Calculated properties

[r²SCAN+rVV10] indium-doped Al0.67Sc0.33N, rocksalt phase, doping level 16.7% of cation sites, stress-free, one quasi-random Al24Sc16In8N48 cell: cell volume per cation = 20.19 Å3
[r²SCAN+rVV10] zinc blende AlN co-doped with 12.5% Zn and 12.5% Si on the cation sites, stress-free, one quasi-random Al36Zn6Si6N48 cell: cell volume per cation = 20.75 Å3
[r²SCAN+rVV10] yttrium-doped tetragonal HfO2 (space group P42/nmc) with Y on 6.25% of its cation sites and compensating vacancies on 1.56% of its O sites, clamped to the polar phase's (111) plane at -1% biaxial strain, in its own lowest orientation, one quasi-random Hf30Y2O63 cell (remark: the tetragonal cell is distorted, and is tetragonal only on average): cell volume per cation = 33.08 Å3, mean biaxial stress (tension positive) = -1.9 GPa
[r²SCAN+rVV10] zb-AlN:Cr with Cr on 50% of cation sites, stress-free, one quasi-random Al24Cr24N48 cell (remark: an electronic state is unsure): cell volume per cation = 21.50 Å3, M_tot per cell (spin only, FM start) = 67.5 μB
[r²SCAN+rVV10] polar orthorhombic HfO2 (space group Pca2₁), clamped to the polar phase's (001) plane at +1% biaxial strain, in its own lowest orientation: cell volume per cation = 33.41 Å3, mean biaxial stress (tension positive) = 3.1 GPa
[r²SCAN+rVV10] polar orthorhombic (Pca21) HfO2 with Ca on 3.12% of the cation sites and compensating vacancies on 1.56% of the O sites, (001) film at -2% biaxial strain, one quasi-random Hf31CaO63 cell, lowest unconstrained path found for polarization reversal in 32 formula units: transition-state cell volume normalized per cation site = 32.45 Å3, computed band gap (at the transition state) = 4.2 eV
[r²SCAN+rVV10] wurtzite ZnO with Mg on 16.7% of the cation sites, (0001) film at +2% biaxial strain, one quasi-random Zn40Mg8O48 cell, uniform polarization reversal through the layered hexagonal structure: transition-state cell volume normalized per cation site = 21.74 Å3, c/a (TS) = 1.402, computed band gap (at the transition state) = 1.9 eV
[r²SCAN+rVV10] ZrO2 (polar orthorhombic Pca2₁) doped with Sr on 3.12% of the cation sublattice and charge-balanced by vacancies on 1.56% of O sites, (001) film at +1% biaxial strain, one quasi-random Zr31SrO63 cell: cell volume per cation = 34.63 Å3, mean polar displacement of the anions from their fluorite sites = 0.270 Å, mean biaxial stress (tension positive) = 4.0 GPa